First-principles data

C6N6O3 (space group P63/m), at a pressure of 2 GPa / r2SCAN+D3(BJ) (remark: without LO-TO splitting) / top optical phonon 2275 cm⁻¹
ordered VCoSi0.25Ge0.75 (space group P-43m), at a pressure of 4 GPa / hybrid DFT (HSE06) / lowest optical phonon at the zone centre (negative if imaginary) 155.2 cm⁻¹
WNi3Mg2 (space group P4/mmm) / SevenNet-0 (machine-learned potential) (remark: doubtful: it relaxed to a cell whose proportions differ from the given one's by over 8%) / energy of formation -0.12 eV per atom
SnSi5 (space group P3m1), -1.5% biaxial strain in the (0001) plane / DFT (r2SCAN) / lattice constant a 3.917 Å / lattice constant c 9.841 Å / density 3.292 g/cm³ / mean distance to the nearest neighbour 2.377 Å / shortest distance from Si to its first shell of neighbours 2.336 Å / longest distance from Si to its first shell of neighbours 2.591 Å
NbPt3 intermetallic (space group P4/mmm) / BEEF-vdW / density of states within about 0.2 eV of the Fermi level 0.826 states/eV per atom / mean Fermi velocity 5.430 10⁵ m/s / shear modulus (Hill average) 82.40 GPa / Young's modulus (Hill average) 218.5 GPa / elastic constant C11 360.7 GPa / elastic constant C12 106.8 GPa
WPdNi4 intermetallic (space group F-43m) / AM05 (remark: doubtful: it includes the strain energy of another functional's geometry) / energy of formation -0.10 eV per atom
ordered Cd0.5Zn0.5Se0.5Te0.5 (space group R3m), +1.6% (10-10) biaxial strain, out-of-plane dimension fixed / DFT (PBEsol) / calculated band gap 0.48 eV
Mg3Zn3S5Se (space group P3m1) / PET-OMAD-S (machine-learned potential) (remark: without LO-TO splitting) / top optical phonon 402 cm⁻¹
calcium scandium selenide (Ca2ScSe3) (space group Immm) / hybrid DFT (HSE06) / bulk modulus 61 GPa
HfMoSi (space group P-62m) / PET-OMAD-S (machine-learned potential) / energy of formation -0.72 eV per atom
Al5C3N (space group P63mc) / DFT (PBEsol) / calculated smallest direct gap 1.502 eV
VTaCN (space group P-6m2) / BEEF-vdW / volume 11.8 Å³ per atom
KI2 (space group C2/m) / RS-DDH / calculated smallest direct gap 3.324 eV
CdMg3ZnS2Te3 (space group Cm) / DFT (PBEsol) / calculated smallest direct gap 1.206 eV
ordered SrSe0.8Te0.2 (space group I4/m) / DFT (r2SCAN) / lattice constant a 10.06 Å / lattice constant c 6.378 Å / density 4.540 g/cm³ / mean distance to the nearest neighbour 3.114 Å
CrPb4 (space group Im-3m) / DFT (r2SCAN) (remark: not the ground state) / net moment 0.69 μB per atom
cesium actinium oxide (CsAcO2) (space group P63/mmc) / DFT (PBEsol) / energy of formation -2.60 eV per atom
lithium silver bromide (Li3AgBr2) (space group I4/mmm) / hybrid DFT (HSE06) / calculated smallest direct gap 0.483 eV
LiO2Cl (space group Cmcm) / DFT (PBEsol) / mean electron mass 1.54 electron masses
Al2PNbO8 (space group Cmmm) / r2SCAN+D3(BJ) (remark: without LO-TO splitting) / top optical phonon 927 cm⁻¹
Hg3Zn3Se2S2Te2 (space group Cm) / optB88-vdW / energy of formation -0.44 eV per atom
La2Au4Zn2GaSn (space group C222) / mBEEF / calculated band gap 0.00 eV
chromium nitride (Cr4N) (space group Cmmm), at a pressure of 5 GPa / DFT (PBEsol) (remark: without LO-TO splitting) / top optical phonon 676 cm⁻¹
LiTaIrAl intermetallic (space group F-43m) / PET-OMat-S (machine-learned potential) / lowest optical phonon at the zone centre (negative if imaginary) 170.3 cm⁻¹ / mean lattice thermal conductivity at 300 K 30.13 W/(m K) / mean lattice thermal conductivity at 300 K with a single isotope of each element 30.35 W/(m K)